{"formula": "tin(II) iodide", "sg": "Pmmn, no. 59", "xc": "r2SCAN", "hole mass in the heaviest direction [mₑ]": 1.12, "holes' distance to the next band at their edge [eV]": 0.10, "electrons' least distance to the next band, among the states near their edge [eV]": 0.00, "holes' least distance to the next band, among the states near their edge [eV]": 0.00, "mean hole mass within the layers in r2SCAN [mₑ]": 0.39}